First-principles data

Compound & Case & Functional & Remark & Result \\
\hline
methylated amorphous SiO2 (a model of SiOCH), with 2.8 Si-CH3 and 1.4 OH per nm² & HfCl4 adsorbed on a full inhibitor layer of acetic acid (bound by AcOH + OH* → C2H3O2* + H2O; 0.7 per nm²), 1.45 nm² cell, gas at 10 Pa & transition-state theory on ωB97M-V//r²SCAN+rVV10 & not checked against measurements; one patch of a glass that a learned potential made; the slab may have a lower form; with estimated vibrations & log10 of the equilibrium fractional coverage by the intact molecule at 250 °C, ignoring reactions -2.8 \\
bare TiN(100) slab & tetrakis(dimethylamido)hafnium adsorbed on a full inhibitor layer of ethanol (bound by EtOH → C2H5O* + ½ H2; 6.7 per nm²), less one molecule per cell,, surface cell area 1.78 nm², p = 10 Pa & transition-state theory on rev-vdW-DF2//r²SCAN+rVV10 & not checked against measurements; with estimated vibrations & log10 of the equilibrium fractional coverage by the intact molecule at 250 °C, ignoring reactions -10.5 \\
amorphous TiO$_2$ with 4.1 OH/nm² & trichloro(cyclopentadienyl)hafnium adsorbed, surface cell area 1.46 nm², p = 10 Pa & transition-state theory on HSE06-D3(BJ)//r²SCAN+rVV10 & not checked against measurements; one patch of a glass that a learned potential made & log10 of the equilibrium fractional coverage by the intact molecule at 250 °C, ignoring reactions 0.0 \\
amorphous Ta$_2$O$_5$ with 4.7 OH/nm² & MoO2Cl2 adsorbed on a full inhibitor layer of ethanol (bound by EtOH + OH* → C2H5O* + H2O; 4.7 per nm²), surface cell area 1.27 nm², p = 10 Pa & transition-state theory on r²SCAN+rVV10 & not checked against measurements; one patch of a glass that a learned potential made; the slab has a lower form; with estimated vibrations & log10 of the equilibrium fractional coverage by the intact molecule at 400 °C, ignoring reactions -8.2 \\